DFT results

We ran r²SCAN on V_Si near the SiO2/Si(001) interface, model 3 (3.4 Å into the Si from interface 1, at a site bonded to 4 Si, Fermi level at the VBM of Si, against Si) (remark: one site in one model; includes a wider rearrangement of the stack; not checked against measurements) and found that its E_f (q = -1) is 4.09 eV and its E_f (q = -2) is 5.13 eV.
We ran r2SCAN+rVV10 on pyridine adsorbed on hydroxylated monoclinic ZrO2(-111), with 2.3 terminal OH, 2.3 bridging OH and 2.3 H2O per nm² (coverage 0.75 per nm², intact) and found that its net Bader charge of the adsorbate is 0.07 e and its vacuum energy level shift on adsorption is -0.84 eV.
When Zn-substituted SiGe (F-43m, Si-site dopant fraction 6.25%, dopant concentration 1.5×10²¹ cm⁻³) (ordered alloy, periodic array of neutral dopants, at the undoped r2SCAN lattice, no spin-orbit coupling) is calculated with LAK on r2SCAN geometries (remark: not checked against measurements; the band is ill-defined at some k-points; the Fermi level is uncertain), the Fermi level position below the valence band maximum is 0.702 eV and the conduction band minimum relative to the Fermi level is 1.541 eV.
When an interstitial carbon atom in bixbyite In2O3 (charge +4, no free-carrier scattering, 1e20 defects/cm³) is calculated with HSE06 (partly with r2SCAN force constants) + T-matrix and Boltzmann transport (remark: the same calculation in r2SCAN missed its lab check on dopants that give free carriers; the defect's scattering is probably a little low), the mean phonon-defect scattering rate τ⁻¹ at a frequency of 0.5 THz is 0.36 ns⁻¹, the mean phonon-defect scattering rate τ⁻¹ at a frequency of 1 THz is 6.8 ns⁻¹, the mean phonon-defect scattering rate τ⁻¹ at a frequency of 1.5 THz is 46 ns⁻¹, the mean phonon-defect scattering rate τ⁻¹ at a frequency of 2 THz is 180 ns⁻¹, the mean phonon-defect scattering rate τ⁻¹ at a frequency of 3 THz is 180 ns⁻¹ and the mean phonon-defect scattering rate τ⁻¹ at a frequency of 4 THz is 160 ns⁻¹.
We ran ωB97M-V/SMD//B3LYP-D4 on the aqueous cleavage of the In-O bond of In(OH)2(H2O)-OSn(OH)3 (a cluster model of an oxide of In, Ga, Zn or Sn, such as IGZO or ITO) by HF with H3O⁺ (3 further explicit waters, etchant at 1 mol/L, its parts already together, a path on which the metal first binds the new group) (remark: this method missed its lab check; the metal has fewer neighbors than in many solids, so may react far more easily than its film; the metal may hold too few waters; ωB97M-V's barriers on metals are below measured ones; forms with a further bridge, which can be much lower, were left out) and found that its gas-phase electronic component of the free-energy barrier at 25 °C is 56.0 kJ/mol, its continuum solvation term of the activation Gibbs energy ΔG‡ at 25 °C is 4.6 kJ/mol, its vibrational zero-point term in the activation Gibbs energy at T = 25 °C is -10.4 kJ/mol, its thermal contribution to the activation enthalpy (excluding zero-point energy) at 25 °C is 1.8 kJ/mol and its contribution of the entropy of activation to ΔG‡ at 25 °C (−TΔS‡) is -4.9 kJ/mol.
We ran PBEsol ΔSCF on r2SCAN+rVV10 geometries on a C atom (in C6H14N; bonded to H, N and 2 C; one of 2 alike) of the adsorbed product of the step SiH3(NiPr2) → SiH3* + NiPr2* on clean Ge(100)-p(2×2) surface with asymmetric dimers (coverage 0.78 per nm²) (remark: its lab check passed, but had no case like this; the product may have lower forms) and found that its binding energy E_b of the carbon 1s level with respect to the vacuum level of the surface without adsorbates (calibrated to one measured line) is 290.33 eV.
We ran PBEsol on the band of the Si-O stretch of OH bonded to Hf and Si (one mode per cell) at the reacting site after the step O-HfCl3* + iPrOH → O-HfCl2(OiPr)* + HCl (earlier: HfCl4 binds at O-H and loses Cl as HCl) on Q³ α-cristobalite SiO2(101) surface (4.9 SiOH nm⁻²) (1.6 nm² cell) (remark: not checked against measurements; another conformer than in r2SCAN+rVV10; the product may have lower forms) and found that its IR intensity per cell with the field normal to the surface is 51 km/mol.
We ran r2SCAN on HSE06 geometries on copper at the zinc position complexed with aluminum at the zinc position in wurtzite ZnO (P63mc, no. 186) (charge +1, spin 1/2, about Cs symmetry, nucleus: O with 1 Cu at 1.92 Å and 3 Zn at 1.99 Å, 1.92 Å from the atom with the most spin) (remark: in a test radical the isotropic part was over 25% off the all-electron value) and found that its isotropic hyperfine parameter a for ¹⁷O is -40.5 MHz and its A_dip(¹⁷O) (A∥ = A_iso + 2A_dip) is -19.6 MHz.
When an O atom (bonded to 3 In and 1 Zn; 3.51 Å from the defect) at an O vacancy (charge 0; the missing O was bonded to 3 In; nearest metals In at 1.7 Å, In at 2.1 Å, In at 3.4 Å, In at 3.6 Å and In at 3.8 Å) in amorphous indium zinc oxide with an atomic In:Zn ratio of 2:1 is calculated with HSE06 on r2SCAN geometries (remark: such values missed their lab check; a learned potential made the glass; it may ionize in a larger cell), the ¹⁷O quadrupolar coupling constant C_Q is 1.75 MHz.
When a Ga dangling bond (backed by two As and one O) with added NH2 near the interface of Al2O3 on Ga-terminated GaAs(001) (0.7 Å into the GaAs from interface 1, the upper cation-terminated (001) face of GaAs against Al2O3) is calculated with HSE06 (remark: one site in one model; shallow levels aren't counted; a lower structure may be missing; the passivant also bonds to other atoms), the stable charge from the valence band maximum to the conduction band minimum of GaAs is 0.00 e.
When an Al atom (in C2H6Al; bonded to 2 C, and to 3 Rh of the surface) of the adsorbed product of the step AlMe3 → AlMe2* + Me* on clean (111) surface of rhodium (coverage 1.01 per nm²) is calculated with r2SCAN on r2SCAN+rVV10 geometries (remark: the product may have lower forms), the atoms-in-molecules (AIM) charge on Al in the ground state is 2.11 e, the q_Bader(Al) with the core hole (hole charge included) is 1.44 e and the ΔN_Bader of the adsorbate (core-hole state minus ground state, overestimates charge transfer) is 1.45.
We ran HSE06 on C on O's site with added F near the interface of amorphous HfO2 on amorphous InGaZnO4 (0.9 Å into the amorphous InGaZnO4 from interface 1) (remark: one site in one model) and found that its net spin magnetic moment in charge state +1 is 0.00 Bohr magnetons.
We ran optB86b-vdW on r2SCAN geometries on an interstitial germanium atom in Mo2N (I41/amd, no. 141) (remark: not checked against measurements; the host's order may not be its lowest; the perfect host can distort, which makes this less sure; a lower, disordered structure isn't counted) and found that its heat of solution of Ge from bulk germanium is 3.79 eV.
We ran harmonic transition-state theory on RPBE//rev-vdW-DF2 on the reaction MeCpH* → (MeCp)* + H* on Si-terminated ZrSi2(021) (axes c < a < b) (MeCpH: 1-methylcyclopentadiene) and found that its log10 of the forward rate constant in s⁻¹ at 200 °C is 8.6, its log10 of the forward rate constant in s⁻¹ at 300 °C is 9.6, its log10 of the forward rate constant in s⁻¹ at 400 °C is 10.3, its log10 of the reverse rate constant in s⁻¹ at 300 °C, per site at unit coverages is 5.1 and its common logarithm of the reaction probability per molecule striking the surface from the gas at 300 °C is -9.0.
When the reaction O-H* + SiMe3(OEt) → O-SiMe3* + EtOH (first ligand exchange) on hydroxylated (0001) surface of α-Al2O3 with a bridging OH density of 15.3 nm⁻² (1.37 nm² cell) is calculated with RPBE//r2SCAN+rVV10 (remark: r2SCAN+rVV10 missed its lab check on barriers; the path ends above the lowest product, and the step's own rise may be far lower), the overall reaction barrier, maximum energy rise from any state to a subsequent state, including product desorption is 2.33 eV.
We ran HSE06 on r2SCAN geometries on a Zn atom (bonded to 4 O; 3.74 Å from the defect) at interstitial H (charge -1; as H on metal; nearest metals Zn at 1.7 Å, In at 1.9 Å, Zn at 2.2 Å, Zn at 3.3 Å and In at 3.5 Å) in amorphous 5:1:6 indium-gallium-zinc oxide (remark: such values missed their lab check; a learned potential made the glass; usually not the lowest form at this charge) and found that its electric quadrupole interaction constant C_Q(⁶⁷Zn) is -24.2 MHz.